At the r²SCAN level, Ta2AlC MAX phase in P63/mmc (r2SCAN structure) shows a ballistic conductance per area (across the (0001) plane) of 0.240 ×10¹⁵ S/m², a ballistic conductance per area (across the (10-10) plane) of 0.639 ×10¹⁵ S/m², a ballistic conductance per area (across the (11-20) plane) of 0.656 ×10¹⁵ S/m² and a ballistic conductance per area (across the (10-11) plane) of 0.631 ×10¹⁵ S/m². At the LAK level, Ba3Pt4Al4 in Cmcm, no. 63 (structure optimized with r2SCAN, axes chosen so that c > a > b) shows a ballistic conductance per area (across the (001) plane) of 0.283 ×10¹⁵ S/m², a ballistic conductance per area (across the (100) plane) of 0.269 ×10¹⁵ S/m², a ballistic conductance per area (across the (010) plane) of 0.218 ×10¹⁵ S/m², a ballistic conductance per area (across the (110) plane) of 0.248 ×10¹⁵ S/m², a ballistic conductance per area (across the (101) plane) of 0.283 ×10¹⁵ S/m² and a ballistic conductance per area (across the (011) plane) of 0.254 ×10¹⁵ S/m². According to GGA-PBEsol, sodium thallide in Cmcm, no. 63 (crystal structure from r²SCAN, lattice constants ordered c < b < a) has a ballistic conductance per area (across the (111) plane) of 0.472 ×10¹⁵ S/m². At the LAK level, L21 Pd2ZrAl (remark: not checked against measurements; the lattice has imaginary phonons at 295 K in one or more functionals) shows a ballistic conductance per area (across the (001) plane) of 0.581 ×10¹⁵ S/m², a ballistic conductance per area (across the (110) plane) of 0.644 ×10¹⁵ S/m², a ballistic conductance per area (across the (111) plane) of 0.687 ×10¹⁵ S/m² and a ballistic conductance per area (mean over all planes) of 0.644 ×10¹⁵ S/m². According to r²SCAN, LuNi2Si2 in I4/mmm, no. 139 (remark: not checked against measurements) has a ballistic conductance per area (across the (001) plane) of 0.881 ×10¹⁵ S/m², a ballistic conductance per area (across the (100) plane) of 0.702 ×10¹⁵ S/m², a ballistic conductance per area (across the (110) plane) of 0.667 ×10¹⁵ S/m², a ballistic conductance per area (across the (101) plane) of 0.746 ×10¹⁵ S/m², a ballistic conductance per area (across the (111) plane) of 0.696 ×10¹⁵ S/m² and a ballistic conductance per area (mean over all planes) of 0.773 ×10¹⁵ S/m². At the r2SCAN + SOC level, orthorhombic osmium diboride (structure optimized with r2SCAN, axes chosen so that b > c > a) shows a ballistic conductance per area (across the (001) plane) of 0.429 ×10¹⁵ S/m², a ballistic conductance per area (across the (100) plane) of 0.415 ×10¹⁵ S/m², a ballistic conductance per area (across the (010) plane) of 0.508 ×10¹⁵ S/m², a ballistic conductance per area (across the (110) plane) of 0.433 ×10¹⁵ S/m², a ballistic conductance per area (across the (101) plane) of 0.434 ×10¹⁵ S/m² and a ballistic conductance per area (across the (011) plane) of 0.483 ×10¹⁵ S/m². At the HSE level, NbNiAs in Pnma, no. 62 (structure optimized with r2SCAN, axes chosen so that c > a > b) shows a ballistic conductance per area (across the (001) plane) of 0.142 ×10¹⁵ S/m², a ballistic conductance per area (across the (100) plane) of 0.134 ×10¹⁵ S/m², a ballistic conductance per area (across the (010) plane) of 0.136 ×10¹⁵ S/m², a ballistic conductance per area (across the (110) plane) of 0.138 ×10¹⁵ S/m², a ballistic conductance per area (across the (101) plane) of 0.144 ×10¹⁵ S/m² and a ballistic conductance per area (across the (011) plane) of 0.138 ×10¹⁵ S/m². According to GGA-PBEsol, LuB2C in Pbam, no. 55 (at the r2SCAN equilibrium geometry, lattice constants ordered c < a < b) has a ballistic conductance per area (across the (001) plane) of 0.515 ×10¹⁵ S/m², a ballistic conductance per area (across the (100) plane) of 0.401 ×10¹⁵ S/m², a ballistic conductance per area (across the (010) plane) of 0.290 ×10¹⁵ S/m², a ballistic conductance per area (across the (110) plane) of 0.381 ×10¹⁵ S/m², a ballistic conductance per area (across the (101) plane) of 0.489 ×10¹⁵ S/m² and a ballistic conductance per area (across the (011) plane) of 0.472 ×10¹⁵ S/m². At the GGA-PBEsol level, alpha-Ti2Be17 (crystal structure from r2SCAN) shows a ballistic conductance per area (across the (0001) plane) of 0.410 ×10¹⁵ S/m², a ballistic conductance per area (across the (10-10) plane) of 0.434 ×10¹⁵ S/m², a ballistic conductance per area (across the (11-20) plane) of 0.426 ×10¹⁵ S/m² and a ballistic conductance per area (across the (10-11) plane) of 0.425 ×10¹⁵ S/m². According to r2SCAN + SOC, C15 Laves phase BaPt2 (crystal structure from r2SCAN) has a ballistic conductance per area (across the (001) plane) of 0.368 ×10¹⁵ S/m², a ballistic conductance per area (across the (110) plane) of 0.369 ×10¹⁵ S/m² and a ballistic conductance per area (across the (111) plane) of 0.363 ×10¹⁵ S/m². At the r²SCAN level, LiCaSn in P-6m2, no. 187 (crystal structure from r2SCAN) shows a ballistic conductance per area (across the (0001) plane) of 0.180 ×10¹⁵ S/m², a ballistic conductance per area (across the (10-10) plane) of 0.219 ×10¹⁵ S/m², a ballistic conductance per area (across the (11-20) plane) of 0.225 ×10¹⁵ S/m² and a ballistic conductance per area (across the (10-11) plane) of 0.221 ×10¹⁵ S/m². According to GGA-PBEsol, Nb3B4 in Immm (r2SCAN structure, axes a < b < c) has a ballistic conductance per area (across the (111) plane) of 0.739 ×10¹⁵ S/m². At the RPBE level, Al5W in P6322, no. 182 (remark: not checked against measurements) shows a ballistic conductance per area (across the (0001) plane) of 0.266 ×10¹⁵ S/m², a ballistic conductance per area (across the (10-10) plane) of 0.312 ×10¹⁵ S/m², a ballistic conductance per area (across the (11-20) plane) of 0.319 ×10¹⁵ S/m², a ballistic conductance per area (across the (10-11) plane) of 0.299 ×10¹⁵ S/m² and a ballistic conductance per area (mean over all planes) of 0.295 ×10¹⁵ S/m². According to r2SCAN + SOC, L10 PtZn in P4/mmm (r2SCAN structure) has a ballistic conductance per area (across the (001) plane) of 0.817 ×10¹⁵ S/m², a ballistic conductance per area (across the (100) plane) of 0.640 ×10¹⁵ S/m², a ballistic conductance per area (across the (110) plane) of 0.584 ×10¹⁵ S/m², a ballistic conductance per area (across the (101) plane) of 0.693 ×10¹⁵ S/m² and a ballistic conductance per area (across the (111) plane) of 0.651 ×10¹⁵ S/m². At the r²SCAN level, tetragonal tungsten monoboride (crystal structure from r2SCAN) shows a ballistic conductance per area (across the (001) plane) of 0.567 ×10¹⁵ S/m², a ballistic conductance per area (across the (100) plane) of 0.780 ×10¹⁵ S/m², a ballistic conductance per area (across the (110) plane) of 0.753 ×10¹⁵ S/m², a ballistic conductance per area (across the (101) plane) of 0.776 ×10¹⁵ S/m² and a ballistic conductance per area (across the (111) plane) of 0.751 ×10¹⁵ S/m². At the HSE level, YMgIn in P-62m, no. 189 (crystal structure from r2SCAN) shows a ballistic conductance per area (across the (0001) plane) of 0.121 ×10¹⁵ S/m², a ballistic conductance per area (across the (10-10) plane) of 0.0625 ×10¹⁵ S/m², a ballistic conductance per area (across the (11-20) plane) of 0.0610 ×10¹⁵ S/m² and a ballistic conductance per area (across the (10-11) plane) of 0.107 ×10¹⁵ S/m². At the HSE level, CsCl-type TiRe (remark: not checked against measurements) shows a ballistic conductance per area (across the (001) plane) of 1.22 ×10¹⁵ S/m², a ballistic conductance per area (across the (110) plane) of 1.18 ×10¹⁵ S/m², a ballistic conductance per area (across the (111) plane) of 1.19 ×10¹⁵ S/m² and a ballistic conductance per area (mean over all planes) of 1.19 ×10¹⁵ S/m². At the GGA-PBEsol level, Ni2Ga in P63/mmc, no. 194 (crystal structure from r2SCAN) (remark: the lattice has imaginary phonons at 295 K in one or more functionals) shows a ballistic conductance per area (across the (0001) plane) of 0.451 ×10¹⁵ S/m², a ballistic conductance per area (across the (10-10) plane) of 0.747 ×10¹⁵ S/m², a ballistic conductance per area (across the (11-20) plane) of 0.720 ×10¹⁵ S/m² and a ballistic conductance per area (across the (10-11) plane) of 0.647 ×10¹⁵ S/m². According to GGA-PBEsol, YOsB4 in Pbam (r2SCAN structure, axes c < a < b) has a ballistic conductance per area (across the (111) plane) of 0.262 ×10¹⁵ S/m². At the LAK level, NbNiSi in Pnma, no. 62 (structure optimized with r2SCAN, axes chosen so that c > a > b) shows a ballistic conductance per area (across the (001) plane) of 0.405 ×10¹⁵ S/m², a ballistic conductance per area (across the (100) plane) of 0.497 ×10¹⁵ S/m², a ballistic conductance per area (across the (010) plane) of 0.337 ×10¹⁵ S/m², a ballistic conductance per area (across the (110) plane) of 0.372 ×10¹⁵ S/m², a ballistic conductance per area (across the (101) plane) of 0.458 ×10¹⁵ S/m² and a ballistic conductance per area (across the (011) plane) of 0.359 ×10¹⁵ S/m². At the r²SCAN level, YPdZn in Pnma, no. 62 (structure optimized with r2SCAN, axes chosen so that c > a > b) shows a ballistic conductance per area (across the (001) plane) of 0.288 ×10¹⁵ S/m², a ballistic conductance per area (across the (100) plane) of 0.442 ×10¹⁵ S/m², a ballistic conductance per area (across the (010) plane) of 0.594 ×10¹⁵ S/m², a ballistic conductance per area (across the (110) plane) of 0.600 ×10¹⁵ S/m², a ballistic conductance per area (across the (101) plane) of 0.383 ×10¹⁵ S/m² and a ballistic conductance per area (across the (011) plane) of 0.544 ×10¹⁵ S/m². According to GGA-PBEsol, L12 ZrIr3 in Pm-3m, no. 221 (remark: not checked against measurements) has a ballistic conductance per area (across the (001) plane) of 0.973 ×10¹⁵ S/m², a ballistic conductance per area (across the (110) plane) of 0.946 ×10¹⁵ S/m², a ballistic conductance per area (across the (111) plane) of 0.952 ×10¹⁵ S/m² and a ballistic conductance per area (mean over all planes) of 0.958 ×10¹⁵ S/m². According to HSE, LuRuB4 in Pbam (r2SCAN structure, axes c < a < b) has a ballistic conductance per area (across the (111) plane) of 0.202 ×10¹⁵ S/m². At the GGA-PBEsol level, BaAl2 in Fd-3m, no. 227 (crystal structure from r2SCAN) shows a ballistic conductance per area (across the (001) plane) of 0.506 ×10¹⁵ S/m², a ballistic conductance per area (across the (110) plane) of 0.518 ×10¹⁵ S/m² and a ballistic conductance per area (across the (111) plane) of 0.522 ×10¹⁵ S/m².